MoRu [P-6m2, hexagonal] (+2% uniaxial deformation along [11-20]) was studied in PBE, where its DOS within ~0.2 eV of E_F equals 0.975 states/eV per atom, its mean Fermi speed equals 4.704 10⁵ m/s, its strain energy equals 4.979 meV per atom and its applied uniaxial stress (σ > 0 for tension) equals 4.870 GPa.
Within PBEsol, ZrTiH2 [Pmmm] (+3% uniaxial strain along [010], other dimensions held) is found to have a DOS within ~0.2 eV of E_F of 0.612 states/eV per atom, a mean Fermi speed of 2.763 10⁵ m/s, a strain energy of 4.779 meV per atom and an applied uniaxial stress (σ > 0 for tension) of 5.369 GPa.
A sheet of MoReS2Se2 was studied in PBE, where its DOS within ~0.2 eV of E_F equals 0.519 states/eV per atom.
S-MgCuAl2 (applied [100]–[010] shear of +2.25%) was studied in PBEsol, where its DOS within ~0.2 eV of E_F equals 0.275 states/eV per atom.
Within PBEsol+D3, LaInN2 [P4/mmm, tetragonal] (under an applied pressure of 12 GPa) is found to have a DOS within ~0.2 eV of E_F of 0.266 states/eV per atom.
WMo3N4 [C2/m, monoclinic] was studied in r2SCAN, where its DOS within ~0.2 eV of E_F equals 0.413 states/eV per atom.
Within revPBE, MnAu2Al [Fm-3m, cubic] is found to have a DOS within ~0.2 eV of E_F of 0.401 states/eV per atom, a mean Fermi speed of 8.078 10⁵ m/s, a spin polarization near E_F of -27.48 % and a highest spin magnetic moment among all atomic sites of 3.709 μB.
RuNi [R-3m] was studied in PBE, where its DOS within ~0.2 eV of E_F equals 1.327 states/eV per atom and its mean Fermi speed equals 3.634 10⁵ m/s.